First-principles data

Q: What does hybrid DFT (HSE06) give for holes in Nd2O2(O2) [C2/m]?
A: The peak thermoelectric power factor per relaxation time at 300 K is 17 ×10¹⁰ W/(m K² s), the peak thermoelectric power factor per relaxation time at 600 K is 41 ×10¹⁰ W/(m K² s) and the peak thermoelectric power factor per relaxation time at 900 K is 50 ×10¹⁰ W/(m K² s).

Q: What does r²SCAN + spin-orbit coupling give for holes in Ag3SnP7 [P21/m] (remark: The undoped crystal's own electrons and holes change the coefficient by 10 μV/K or more up to 10¹⁸ per cm³ at 600 K and up to 10¹⁹ at 900 K, and the second set's often at heavier doping and lower temperature too. Those values hang on the gap, and on giving electrons and holes the same relaxation time. r2SCAN usually makes a gap too narrow. HSE06 gives these bands a gap of 1.09 eV)?
A: The highest power factor normalised by the relaxation time at 300 K with a Seebeck coefficient of magnitude no less than 100 microvolts per K is 8.7 ×10¹⁰ W/(m K² s).

Q: What does HSE06 + spin-orbit coupling give for positive charge carriers (holes) in orthorhombic Ba3GeS5 [Pnma]?
A: The peak thermoelectric power factor per relaxation time at 900 K is 15 ×10¹⁰ W/(m K² s).

Q: What does r²SCAN + spin-orbit coupling give for conduction electrons in rhombohedral HgCd4Te5 [R3m] (remark: The undoped crystal's own electrons and holes change the coefficient by 10 μV/K or more up to 10¹⁸ per cm³ at 900 K, and the second set's often at heavier doping and lower temperature too. Those values hang on the gap, and on giving electrons and holes the same relaxation time. r2SCAN usually makes a gap too narrow. HSE06 gives these bands a gap of 0.75 eV)?
A: The peak thermoelectric power factor per relaxation time at 300 K is 0.86 ×10¹⁰ W/(m K² s), the peak thermoelectric power factor per relaxation time at 600 K is 2.4 ×10¹⁰ W/(m K² s) and the peak thermoelectric power factor per relaxation time at 900 K is 4.4 ×10¹⁰ W/(m K² s).

Q: What does HSE06 + spin-orbit coupling give for positive charge carriers (holes) in monoclinic Bi10Mo3O24 [C2] (remark: The holes are so heavy that they may hop rather than move in bands, which the calculation assumes)?
A: The peak thermoelectric power factor per relaxation time at 300 K is 5.5 ×10¹⁰ W/(m K² s) and the peak thermoelectric power factor per relaxation time at 600 K is 7.1 ×10¹⁰ W/(m K² s).

Task: estimate the HSE06 + spin-orbit coupling result for holes in TlInS2-III [P63/mmc].
Answer: peak thermoelectric power factor per relaxation time at 900 K 27 ×10¹⁰ W/(m K² s)

Task: estimate the r²SCAN + spin-orbit coupling result for positive charge carriers (holes) in G-type La2Si2O7 (remark: The holes are so heavy that they may hop rather than move in bands, which the calculation assumes).
Answer: peak thermoelectric power factor per relaxation time at 300 K 7.6 ×10¹⁰ W/(m K² s) and peak thermoelectric power factor per relaxation time at 600 K 7.7 ×10¹⁰ W/(m K² s)

Q: What does r²SCAN + spin-orbit coupling give for conduction electrons in trigonal AsTe [P-3m1] (remark: The undoped crystal's own electrons and holes change the coefficient by 10 μV/K or more up to 10²⁰ per cm³ at 300 K, up to 10²⁰ at 600 K and up to 10²⁰ at 900 K, and the second set's often at heavier doping and lower temperature too. Those values hang on the overlap, and on giving electrons and holes the same relaxation time. r2SCAN can close a real gap)?
A: The highest power factor normalised by the relaxation time at 600 K with a Seebeck coefficient of magnitude no less than 100 microvolts per K is 32 ×10¹⁰ W/(m K² s).

Q: What does HSE06 + spin-orbit coupling give for conduction electrons in rhombohedral Bi4Te3Se3 [R3m]?
A: The peak thermoelectric power factor per relaxation time at 300 K is 2.2 ×10¹⁰ W/(m K² s), the peak thermoelectric power factor per relaxation time at 600 K is 5.5 ×10¹⁰ W/(m K² s) and the peak thermoelectric power factor per relaxation time at 900 K is 12 ×10¹⁰ W/(m K² s).

Q: What does HSE06 + spin-orbit coupling give for conduction electrons in tetragonal Be5Te3Se2 [I-4m2]?
A: The highest power factor normalised by the relaxation time at 900 K with a Seebeck coefficient of magnitude no less than 100 microvolts per K is 37 ×10¹⁰ W/(m K² s).

Q: What does HSE06 + spin-orbit coupling give for holes in CuIn5Se4S4 [P-42m]?
A: The peak thermoelectric power factor per relaxation time at 300 K is 15 ×10¹⁰ W/(m K² s).

Task: estimate the r²SCAN + spin-orbit coupling result for electrons in GeNb2O6 [C2/c].
Answer: peak thermoelectric power factor per relaxation time at 900 K 28 ×10¹⁰ W/(m K² s)